DFT results

formula & space group & system & theory & remark & γ_surf [J/m²] & experimental value \\
\hline
hexagonal AlBaGe & P-6m2 & (10-10)-oriented surface & DFT-PBE & - & 0.71 & - \\
tetragonal Ge2LuRu2 & I4/mmm & (001)-oriented surface, alternative slab cut & r²SCAN+rVV10 & - & 1.57 & - \\
tetragonal AgSn2Y & P4/mmm & (110)-oriented surface & DFT-r2SCAN & - & 0.86 & - \\
hexagonal RhTc & P-6m2 & (10-12)-oriented surface & r²SCAN+rVV10 & - & 3.47 & - \\
LiMgI3 & P-31m & (10-11) surface & r²SCAN+rVV10 & perhaps lowered by a distortion & 0.07 & - \\
hexagonal DyPPt & P-6m2 & (11-22)-oriented surface & DFT-r2SCAN & - & 1.29 & - \\
orthorhombic BaNiSn2 & Cmcm & (110)-oriented surface, NSP calculation & DFT-r2SCAN & - & 0.64 & - \\
Os2Be & I4/mcm & (211) surface & DFT-PBE & - & 2.77 & - \\
hexagonal MoN4Si2 & P63/mmc & (0001)-oriented surface & r²SCAN+rVV10 & - & 0.23 & - \\
2H-Ag & - & (10-10)-oriented surface & DFT-r2SCAN & - & 0.95 & Ag (Fm-3m): mean surface energy = 1.14 J/m² (crystal-vapor) \\
tetragonal Cu2LaSc & P4/mmm & (110)-oriented surface & DFT-r2SCAN & - & 1.03 & - \\
cubic NOTa & P213 & (211)-oriented surface & DFT-r2SCAN & perhaps lowered by a distortion & 1.16 & - \\